r2SCAN+rVV10 gives Ag16 S16 Sn7 Ta1 Te8 [P1, No. 1] a shear elastic modulus of 12 GPa and an elastic modulus of 33 GPa. DFT (r2SCAN) predicts that O12 Ti6 V1 [R-3, No. 148] has a shear elastic modulus of 50 GPa and an elastic modulus of 139 GPa. DFT (r2SCAN) predicts that Ca3PbTi4O12 [Pm] has a shear elastic modulus of 77 GPa and an elastic modulus of 198 GPa. DFT (r2SCAN) gives C4 Hf1 Nb2 Th1 [P2/m, No. 10] a shear elastic modulus of 155 GPa and an elastic modulus of 383 GPa. r2SCAN+rVV10 gives Ag1 Hf5 Sn3 [P6_3/mcm, No. 193] a shear elastic modulus of 63 GPa and an elastic modulus of 163 GPa. DFT (PBEsol) gives HfFeSi [Pnma] a shear elastic modulus of 104 GPa and an elastic modulus of 266 GPa. DFT (r2SCAN) predicts that Ba2 Cu4 O8 Th1 [Cmmm, No. 65] has a shear elastic modulus of 51 GPa and an elastic modulus of 134 GPa. r2SCAN+rVV10 predicts that TiB [Pnma] has a shear elastic modulus of 205 GPa and an elastic modulus of 469 GPa. Experimentally, it has a Young's modulus of 371 GPa.